Calculated properties

transition-state theory on optB88-vdW//r2SCAN+rVV10 (no better than guessing on published processes) run on clean (111) surface of copper in comparison with amorphous SiO2 bearing 4.1 OH per square nanometer, initial uptake of tetrakis(tert-butoxo)hafnium after the inhibitor butylphosphonic acid (100 Pa; a full layer wherever it stays), under 10 Pa of precursor (remark: r2SCAN+rVV10 missed its lab check on sticking probabilities; first steps on ideal surfaces, not a film's selectivity; one patch of a glass that a learned potential made; the slab has a lower form; this approach missed its lab check on selectivity; uptake on Cu(111) is rough; uptake on SiO2 is rough) finished: log10 uptake rate on Cu(111) minus log10 uptake rate on SiO2 at 150 °C = -31.8, log10 uptake rate on Cu(111) minus log10 uptake rate on SiO2 at 250 °C = -25.2, log10 uptake rate on Cu(111) minus log10 uptake rate on SiO2 at 350 °C = -20.7